DFT results

crystal, symmetry, functional, result, measured
N1 O7 Te2, "Pnma, no. 62", r2SCAN+rVV10, volume magnetization μ_0M 0.081 T; spin polarization of the density of states at the Fermi level -88 %, -
Ti2FeNi9, P4/mmm, r2SCAN, volume magnetization μ_0M 0.47 T; spin polarization of the density of states at the Fermi level -67 %, -
Ni3Co3Te2O16, Cm, r2SCAN+U, volume magnetization μ_0M 0.047 T; spin polarization of the density of states at the Fermi level 100 %, -
Ag2 In5 La4, "P2/m, no. 10", r2SCAN, volume magnetization μ_0M 0.023 T; spin polarization of the density of states at the Fermi level 9 %, -
F6 Ra1 V1, "C2/m, no. 12", r2SCAN+U, volume magnetization μ_0M 0.098 T, -
Mn2PaSe6, C2/m, r2SCAN+rVV10, volume magnetization μ_0M 0.37 T; spin polarization of the density of states at the Fermi level 100 %, -
Y8RuPd2, C2/m, r2SCAN, volume magnetization μ_0M 0.020 T; spin polarization of the density of states at the Fermi level -4 %, -
Cs2NaNpF6, Fm-3m, r2SCAN+U, volume magnetization μ_0M 0.24 T, -
Cr2 Eu5 O12, "C2/m, no. 12", r2SCAN, volume magnetization μ_0M 1.52 T; spin polarization of the density of states at the Fermi level 100 %, -
Mn1 Nb1 P1, "P2_1/m, no. 11", r2SCAN, volume magnetization μ_0M 0.19 T; spin polarization of the density of states at the Fermi level 25 %, -
Co1 Mn1 P2 Sr1, "I-4m2, no. 119", r2SCAN, volume magnetization μ_0M 0.25 T; spin polarization of the density of states at the Fermi level 52 %, -
Ba3SrYb2Re2O12, Cm, r2SCAN, volume magnetization μ_0M 0.081 T; spin polarization of the density of states at the Fermi level 100 %, -
Ag1 Pd6 Rh1, "C2/m, no. 12", r2SCAN, volume magnetization μ_0M 0.34 T; spin polarization of the density of states at the Fermi level -72 %, -
Ni6 Pd5 Pt1, "Immm, no. 71", r2SCAN, volume magnetization μ_0M 0.56 T; spin polarization of the density of states at the Fermi level -78 %, -
As1 Cr1 O6 Sr1, "P312, no. 149", r2SCAN+U, volume magnetization μ_0M 0.10 T, -
Cl12 Cs1 Hg2 Np3, "C2/m, no. 12", r2SCAN+U, volume magnetization μ_0M 0.19 T; spin polarization of the density of states at the Fermi level 100 %, -
Cu2 Mn3 O24 P6 Sn1, "P1, no. 1", r2SCAN+U, volume magnetization μ_0M 0.081 T, -
Rh2 Y5 Zn1, "I4/mcm, no. 140", r2SCAN, volume magnetization μ_0M 0.020 T; spin polarization of the density of states at the Fermi level 8 %, -
Cr1 O6 Ti1 Zr1, "P4_2nm, no. 102", r2SCAN+U, volume magnetization μ_0M 0.24 T, -
F7 O1 V2, "Cm, no. 8", r2SCAN+U+rVV10, volume magnetization μ_0M 0.083 T, -
Ti4Ir7Sn6, Im-3m, r2SCAN, volume magnetization μ_0M 0.039 T; spin polarization of the density of states at the Fermi level 76 %, -
Bi1 Cr2 Ir1 O8, "Cmmm, no. 65", r2SCAN+U, volume magnetization μ_0M 0.35 T; spin polarization of the density of states at the Fermi level 80 %, -
Cu1 Ni1 O4 Pt1, "Imma, no. 74", r2SCAN+U, volume magnetization μ_0M 0.15 T; spin polarization of the density of states at the Fermi level 100 %, -
Ag1 Mn4 O8, "C2/m, no. 12", r2SCAN+U, volume magnetization μ_0M 0.91 T; spin polarization of the density of states at the Fermi level 100 %, -
Sr3PaTi2O9, P-3m1, r2SCAN, volume magnetization μ_0M 0.057 T; spin polarization of the density of states at the Fermi level 100 %, -
Rb2Pt3USe6, Fmmm, r2SCAN+rVV10, volume magnetization μ_0M 0.071 T, -
Mn1 Zn3, "P6_3/mmc, no. 194", r2SCAN, volume magnetization μ_0M 0.74 T; spin polarization of the density of states at the Fermi level -31 %, -
Fe3 Rh1, "Fm-3m, no. 225", r2SCAN, volume magnetization μ_0M 2.22 T; spin polarization of the density of states at the Fermi level -36 %, Fe0.75Rh0.25 (alloy): saturation moment per atom 2.39 μB (0 K)
Ga2 In1 La5, "I4/mcm, no. 140", r2SCAN, volume magnetization μ_0M 0.051 T; spin polarization of the density of states at the Fermi level -19 %, -
F8 Hg2 Rb1, "C2/m, no. 12", r2SCAN+rVV10, volume magnetization μ_0M 0.057 T; spin polarization of the density of states at the Fermi level 100 %, -
Pd13Cu2, P-1, r2SCAN, volume magnetization μ_0M 0.23 T; spin polarization of the density of states at the Fermi level -63 %, -
Na2TlCrCl8, P2/m, r2SCAN+U+rVV10, volume magnetization μ_0M 0.12 T, -